DFT results

SevenNet-l3i5 (machine-learned potential) gives Pd2Ni2GeSi3 [Pm] a wavenumber of the lowest-lying optical phonon at the Brillouin zone centre (negative if imaginary) of 77.08 cm^-1. PBE gives GaInSb2 [P3m1] a wavenumber of the lowest-lying optical phonon at the Brillouin zone centre (negative if imaginary) of 34.15 cm^-1. PBEsol gives Ge5Si3 [P3m1] a wavenumber of the lowest-lying optical phonon at the Brillouin zone centre (negative if imaginary) of 49.85 cm^-1. PBEsol predicts that a sheet of WSSe (-1.5% biaxial strain in its plane) has a wavenumber of the lowest-lying optical phonon at the Brillouin zone centre (negative if imaginary) of 203.7 cm^-1.